Formula	Case	Functional	Remark	⁷¹Ga quadrupolar coupling constant C_Q [MHz]
amorphous In-Ga oxide (In:Ga = 1:5)	Ga atom (bonded to 4 O at 1.80 to 1.89 Å), defect-free, quenched sample 8	HSE06 on r2SCAN geometries	such values missed their lab check; a learned potential made the glass	-20.2
a-Ga-Zn-O (cation ratio Ga:Zn = 5:1)	Ga atom (bonded to 5 O; 3.94 Å from the defect) at an O vacancy with one H 3.9 Å away (charge -1; as H on metal; the missing O was bonded to 2 Ga and 2 Zn; the metals nearest to the vacant site are Ga at 1.4 Å, Ga at 1.7 Å, Ga at 2.1 Å, Ga at 3.0 Å and Ga at 3.6 Å)	LAK on r2SCAN geometries	such values missed their lab check; a learned potential made the glass; metals trap two of the electrons; the sign means little, as η is near 1	13.8
amorphous oxide with a metal composition of In:Ga:Zn = 1:4:1	Ga atom (bonded to 4 O at 1.82 to 1.88 Å) (the lower in coupling of 2 such), defect-free, quenched sample 7	HSE06 on r2SCAN geometries	such values missed their lab check; a learned potential made the glass; the sign means little, as η is near 1	15.1